DFT results

formula & space group & case & functional & result \\
\hline
CuNi$_3$Fe$_2$ & P4/mmm, no. 123 & - & GGA-PBEsol & N(E) within ~0.2 eV of E$_F$ 0.750 states/eV per atom; spin polarization near E$_F$ -38.07 %; largest local spin magnetic moment μ$_{spin}$ 2.547 μB \\
SnNi$_2$Y$_2$ & - & thin film exposing the (010) face, thickness: approx. 11 Å & GGA-PBEsol & lattice parameter a 4.218 angstrom; b lattice parameter 8.218 angstrom; average nearest-neighbor distance 2.595 angstrom; height difference Δz between the highest and lowest atoms 10.19 angstrom \\